Calculated properties

Task: estimate the PBE+D3(BJ) result for a Si-for-Ga substitution (Si_{Ga}) (site 3 of 3) in ordered In₀.₂₅Ga₀.₇₅Se (Cm, no. 8) (16.7% Si doping).
Answer: unit cell dimension a 16.07 angstrom, lattice parameter b 3.843 angstrom, c 6.660 angstrom, mean distance between the dopant and its 4 nearest neighbours 2.450 angstrom and volume change per atom -0.982 %

Task: estimate the PBE result for the Ba-Sn compound Ba₂Sn (Pnma, no. 62).
Answer: unit cell dimension a 8.839 angstrom, lattice parameter b 5.685 angstrom, c 10.71 angstrom, crystal density 4.856 g/cm3, average distance from each atom to its closest neighbor 3.543 angstrom and smallest interatomic separation 3.503 angstrom

Task: estimate the PBE+D3(BJ) result for NbW3S8 (Pmm2).
Answer: unit cell dimension a 3.192 angstrom, lattice parameter b 11.97 angstrom and c 5.533 angstrom

Task: estimate the PBEsol result for the zirconium platinum germanide ZrPtGe (F-43m, no. 216).
Answer: unit cell dimension a 6.133 angstrom

Task: estimate the PBE result for Ni substituting for Fe in SrFeCO2 (P4/mmm) (1 in 6).
Answer: unit cell dimension a 4.054 angstrom, c 3.651 angstrom, mean distance between the dopant and its 6 nearest neighbours 1.971 angstrom and volume change per atom 0.287 %

Task: estimate the PBE+D3(BJ) result for Mo₂Nb₂S₅Se₃ (P3m1, no. 156).
Answer: unit cell dimension a 3.263 angstrom and c 24.51 angstrom

Q: What does r2SCAN give for a Hg-for-Au substitution (Hg_{Au}) in AuPS₄ (I-4, no. 82) (substitution level 1/4) (remark: doubtful)?
A: The unit cell dimension a is 6.424 angstrom and the c is 6.900 angstrom.

Q: What does PBE+D3(BJ) give for the niobium tungsten selenide NbW₃Se₈ (Pmm2, no. 25)?
A: The unit cell dimension a is 3.317 angstrom, the lattice parameter b is 12.65 angstrom and the c is 5.746 angstrom.

Task: estimate the PBE result for body-centered tetragonal OZn.
Answer: unit cell dimension a 5.623 angstrom, c 3.287 angstrom, crystal density 5.201 g/cm3, average distance from each atom to its closest neighbor 1.971 angstrom and smallest interatomic separation 1.971 angstrom
Experimentally, OZn (hexagonal, P63mc) has a density of 5606 kg/m³, or 5.606 g/cm³ (293 K).

Task: estimate the PBE result for the magnesium zinc telluride MgZn₂Te₃ (Pmm2, no. 25).
Answer: unit cell dimension a 4.438 angstrom, lattice parameter b 13.35 angstrom and c 6.305 angstrom

Task: estimate the r2SCAN result for As substituting for Te (site 2 of 6) in CdZn5Te6 (P1) (1 in 12).
Answer: unit cell dimension a 4.315 angstrom, lattice parameter b 7.529 angstrom, c 11.55 angstrom, mean distance between the dopant and its 4 nearest neighbours 2.421 angstrom and volume change per atom -2.271 %

Task: estimate the PBE result for Al₂Ga₄N₅P (P3m1, no. 156).
Answer: unit cell dimension a 3.284 angstrom and c 16.27 angstrom

Task: estimate the PBEsol result for N substituting for Si in Li2MgSi (P-43m) (1 in 8).
Answer: unit cell dimension a 6.276 angstrom, mean distance between the dopant and its 14 nearest neighbours 3.017 angstrom and volume change per atom -2.002 %

Q: What does PBE give for a Ge-for-Si substitution (Ge_{Si}) in C₂PbSi (P-4m2, no. 115) (substitution level 1/8)?
A: The unit cell dimension a is 3.398 angstrom, the c is 4.930 angstrom, the mean distance between the dopant and its 4 nearest neighbours is 2.042 angstrom and the volume change per atom is 0.998 %.

Task: estimate the LDA result for the aluminum niobium oxide AlNbO₄ (Cmmm, no. 65).
Answer: unit cell dimension a 6.324 angstrom, lattice parameter b 6.431 angstrom, c 2.954 angstrom, crystal density 5.083 g/cm3, average distance from each atom to its closest neighbor 1.918 angstrom and smallest interatomic separation 1.910 angstrom

Q: What does PBEsol give for a Cl-for-O substitution (Cl_{O}) (site 4 of 4) in cadmium indium aluminum oxide CdInAlO₄ (R3m, no. 160) (substitution level 1/16)?
A: The unit cell dimension a is 3.326 angstrom, the c is 27.97 angstrom, the d_avg (doped site to nearest atom) is 2.415 angstrom and the volume change per atom is 3.950 %.

Q: What does PBE give for ZnSiSb2 (P3m1)?
A: The unit cell dimension a is 4.318 angstrom and the c is 7.093 angstrom.

Task: estimate the PBEsol result for ordered PdGe₀.₅Si₀.₅ (Pmn2₁, no. 31).
Answer: unit cell dimension a 3.459 angstrom, lattice parameter b 5.702 angstrom, c 6.158 angstrom, crystal density 8.573 g/cm3, average distance from each atom to its closest neighbor 2.463 angstrom and average bond length from Pd to its 10 closest atoms 2.691 angstrom

Task: estimate the PBE result for a P-for-O substitution (P_{O}) (site 2 of 4) in lanthanum yttrium tantalum oxide LaYTa₂O₈ (P2, no. 3) (substitution level 1/16).
Answer: unit cell dimension a 5.327 angstrom, lattice parameter b 5.802 angstrom, c 5.427 angstrom, d_avg (doped site to nearest atom) 2.435 angstrom and volume change per atom 3.855 %

Task: estimate the PBEsol result for Sn3Ge3N8 (P-6).
Answer: unit cell dimension a 8.412 angstrom, c 3.243 angstrom, crystal density 5.732 g/cm3, average distance from each atom to its closest neighbor 1.897 angstrom and average bond length from Sn to its 4 closest atoms 2.028 angstrom

Q: What does PBE give for a C-for-Ge substitution (C_{Ge}) (site 2 of 6) in ordered Sn₀.₂₅Si₀.₂₅Ge₀.₅ (Pm, no. 6) (substitution level 1/12)?
A: The unit cell dimension a is 7.126 angstrom, the lattice parameter b is 4.103 angstrom, the c is 10.04 angstrom, the mean distance between the dopant and its 4 nearest neighbours is 2.214 angstrom and the volume change per atom is -4.960 %.

Q: What does PBEsol give for a Ge-for-Ga substitution (Ge_{Ga}) in AlAs₂Ga₂N (I-4m2, no. 119) (substitution level 1/10)?
A: The unit cell dimension a is 3.753 angstrom, the c is 15.77 angstrom, the mean distance between the dopant and its 2 nearest neighbours is 2.073 angstrom and the volume change per atom is 0.583 %.

Task: estimate the r2SCAN result for ZrNb3B8 (P6/mmm).
Answer: unit cell dimension a 6.235 angstrom, c 3.377 angstrom, crystal density 6.665 g/cm3, average distance from each atom to its closest neighbor 2.013 angstrom and average bond length from Nb to its 12 closest atoms 2.465 angstrom

Task: estimate the PBE result for the cobalt nickel silicide Co₃NiSi₄ (R3, no. 146).
Answer: unit cell dimension a 6.277 angstrom, c 7.726 angstrom, crystal density 6.572 g/cm3, average distance from each atom to its closest neighbor 2.325 angstrom and average bond length from Ni to its 13 closest atoms 2.545 angstrom

Q: What does PBEsol give for ZrMoN2 (P-6m2)?
A: The unit cell dimension a is 2.978 angstrom, the c is 5.579 angstrom, the crystal density is 8.340 g/cm3, the average distance from each atom to its closest neighbor is 2.178 angstrom and the smallest interatomic separation is 2.140 angstrom.

Task: estimate the PBEsol result for an In-for-Zn substitution (In_{Zn}) (site 1 of 4) in magnesium zinc oxide MgZn₂O₃ (Cm, no. 8) (8.33% In doping).
Answer: unit cell dimension a 11.88 angstrom, lattice parameter b 3.280 angstrom, c 7.690 angstrom, mean distance between the dopant and its 4 nearest neighbours 2.092 angstrom and volume change per atom 2.447 %

Q: What does PBE+D3(BJ) give for the tantalum nickel selenide Ta₂NiSe₅ (Cmcm, no. 63)?
A: The unit cell dimension a is 3.444 angstrom, the lattice parameter b is 12.68 angstrom, the c is 15.56 angstrom, the crystal density is 7.971 g/cm3, the average distance from each atom to its closest neighbor is 2.467 angstrom and the average spacing between adjacent layers is 6.340 angstrom.

Task: estimate the r2SCAN result for a Hf-for-Zr substitution (Hf_{Zr}) in zirconium niobium oxide ZrNbO₄ (P-4m2, no. 115) (substitution level 1/4).
Answer: unit cell dimension a 3.570 angstrom, c 5.121 angstrom, mean distance between the dopant and its 4 nearest neighbours 2.037 angstrom and volume change per atom -0.390 %

Q: What does PBE give for AsGaILi (R3m, no. 160)?
A: The unit cell dimension a is 4.148 angstrom and the c is 22.48 angstrom.

Q: What does r2SCAN give for Sb substituting for Cd in CsCdBr3 (P63/mmc) (1 in 6)?
A: The unit cell dimension a is 7.748 angstrom, the c is 6.941 angstrom, the mean distance between the dopant and its 6 nearest neighbours is 2.997 angstrom and the volume change per atom is 2.494 %.

Q: What does PBE give for a Pd-for-Ag substitution (Pd_{Ag}) in Ag-Al compound AgAl (P-6m2, no. 187) (12.5% Pd doping)?
A: The unit cell dimension a is 2.966 angstrom, the c is 4.357 angstrom, the mean distance between the dopant and its 12 nearest neighbours is 2.839 angstrom and the volume change per atom is -1.824 %.

Task: estimate the PBE result for C₃GeSi₄ (P-43m, no. 215).
Answer: unit cell dimension a 4.684 angstrom